Al2PN [P-4m2]
functional: GGA-PBEsol
remark: doubtful
density of states within about 0.2 eV of the Fermi level: 0.086 states/eV per atom

beta′-AgZn [Pm-3m]
functional: r²SCAN
density of states within about 0.2 eV of the Fermi level: 0.234 states/eV per atom
mean Fermi velocity: 14.70 10⁵ m/s

RuPtMn₂ [No. 216], lattice fixed to that of FePtMn₂
functional: GGA-PBE
remark: doubtful
density of states within about 0.2 eV of the Fermi level: 1.380 states/eV per atom
mean Fermi velocity: 2.626 10⁵ m/s
spin polarisation near the Fermi level: 6.04 %
largest spin moment on one atom: 2.556 μB

Cu2OSe [P-4m2]
functional: r²SCAN
density of states within about 0.2 eV of the Fermi level: 0.434 states/eV per atom
mean Fermi velocity: 4.645 10⁵ m/s

W₂MoGe₃Si₃ [No. 107], +2% (001) biaxial strain
functional: LDA
remark: doubtful: the average over energy may be far from the value at the Fermi level itself, and can even change the other way
density of states within about 0.2 eV of the Fermi level: 0.164 states/eV per atom

Pd6AlBBi [P-6]
functional: r²SCAN
density of states within about 0.2 eV of the Fermi level: 0.290 states/eV per atom

antimony (Sb) [No. 141]
functional: WC
density of states within about 0.2 eV of the Fermi level: 0.532 states/eV per atom
mean Fermi velocity: 13.71 10⁵ m/s

cubic fluorite stannic oxide
functional: GGA-PBEsol
remark: doubtful
density of states within about 0.2 eV of the Fermi level: 0.028 states/eV per atom